Al2IrTi(100) surface (#119) (9.7 Å thick film) was studied in MS-B86bl, where its density of states within about 0.2 eV of the Fermi level equals 0.608 states/eV per atom.
Al2Ga2Rh3(0001) surface (#166) (20.2 Å thick film) was studied in WC, where its density of states within about 0.2 eV of the Fermi level equals 0.488 states/eV per atom.
Within HSE06, a (101) film of TiBi2 (about 9 Å thick, with Sb for the outermost Bi) is found to have a density of states within about 0.2 eV of the Fermi level of 0.469 states/eV per atom.
Within PBEsol, GeNbTi(100) surface (#129) (10.8 Å thick film) is found to have a density of states within about 0.2 eV of the Fermi level of 0.849 states/eV per atom.
Within r2SCAN-L, Ba2Au5Ga (I4mm) is found to have a density of states within about 0.2 eV of the Fermi level of 0.388 states/eV per atom.
GeTaW(10-10) surface (#189) (6.1 Å thick film) was studied in r2SCAN, where its density of states within about 0.2 eV of the Fermi level equals 0.630 states/eV per atom.
Al3MnSi2Zr3(10-10) surface (#189) (22.7 Å thick film) was studied in r2SCAN+rVV10, where its density of states within about 0.2 eV of the Fermi level equals 0.430 states/eV per atom.
Within MS-B86bl, hexagonal close-packed Ru(10-11) surface (10.2 Å thick film) is found to have a density of states within about 0.2 eV of the Fermi level of 1.024 states/eV per atom.
The (001) surface of Y2C (Fd-3m) (5.1 Å film) was studied in PBEsol, where its density of states within about 0.2 eV of the Fermi level equals 0.854 states/eV per atom.
Within PBEsol, CuHf2Pd(110) surface (#123) (6.9 Å thick film) is found to have a density of states within about 0.2 eV of the Fermi level of 1.335 states/eV per atom.
Pt2SnU (#194) was studied in PBEsol, where its density of states within about 0.2 eV of the Fermi level equals 1.584 states/eV per atom, its spin polarisation near the Fermi level equals 43.67 % and its largest spin moment on one atom equals 1.167 μB.
Within LDA, AsN2SZr4(11-20) surface (#187) (5.1 Å thick film) is found to have a density of states within about 0.2 eV of the Fermi level of 0.403 states/eV per atom.
Within r2SCAN, Co4Ir(101) surface (#139) (7.6 Å thick film) is found to have a density of states within about 0.2 eV of the Fermi level of 1.028 states/eV per atom, a spin polarisation near the Fermi level of -53.44 % and a largest spin moment on one atom of 1.994 μB.
Within PBEsol, quaternary Heusler CoCrFeGe(110) surface (6.0 Å thick film) (remark: doubtful) is found to have a density of states within about 0.2 eV of the Fermi level of 1.191 states/eV per atom, a spin polarisation near the Fermi level of 52.25 % and a largest spin moment on one atom of 2.287 μB.
Within HSEsol, Ta4Mo (I4/mmm) is found to have a density of states within about 0.2 eV of the Fermi level of 0.938 states/eV per atom.
Within r2SCAN+D3(BJ), Ag2CuSe4Sn(100) surface (#82) (14.7 Å thick film) is found to have a density of states within about 0.2 eV of the Fermi level of 0.540 states/eV per atom.
Within r2SCAN+SOC, HfNb2Sn2Zr(100) surface (#107) (8.0 Å thick film) is found to have a density of states within about 0.2 eV of the Fermi level of 1.117 states/eV per atom.
A (010)-oriented film of RuTa (~10 Å thick) was studied in r2SCAN, where its density of states within about 0.2 eV of the Fermi level equals 0.739 states/eV per atom.
Pd7SnP2 (Fmmm) was studied in HSE06, where its density of states within about 0.2 eV of the Fermi level equals 0.371 states/eV per atom.
rutile O2V (#136) was studied in HSE03, where its density of states within about 0.2 eV of the Fermi level equals 0.038 states/eV per atom, its spin polarisation near the Fermi level equals 100 % and its largest spin moment on one atom equals 0.898 μB.
AsFe3(111) surface (#221) (8.3 Å thick film) was studied in WC, where its density of states within about 0.2 eV of the Fermi level equals 0.949 states/eV per atom, its spin polarisation near the Fermi level equals -5.32 % and its largest spin moment on one atom equals 2.311 μB.
Within HSE03, Ba2O4Sc(100) surface (#139) (4.1 Å thick film) is found to have a density of states within about 0.2 eV of the Fermi level of 0.716 states/eV per atom.
InAlSe2 (I4/mcm) was studied in LDA, where its density of states within about 0.2 eV of the Fermi level equals 0.109 states/eV per atom.
A (100) film of Ca2Cu2Ga (about 8 Å thick, with Ba for the outermost Ca) was studied in PBEsol, where its density of states within about 0.2 eV of the Fermi level equals 0.685 states/eV per atom.